DFT results

Q: What does HISS give for Ir8Ru3 [C2/m]?
A: The electronic density of states near the Fermi level (within about 0.4 eV) is 0.653 states/eV per atom.